Computed values

r²SCAN gives monoclinic CrAu8Zn2 [C2/m] a mean Bader charge (Cr) of 1.02 e, a mean Bader charge (Au) of -0.30 e and a mean Bader charge (Zn) of 0.68 e.
r²SCAN gives rhombohedral Sc3FeCo8 [R3m] a mean Bader charge (Sc) of 1.49 e, a mean Bader charge (Fe) of 0.17 e and a mean Bader charge (Co) of -0.58 e.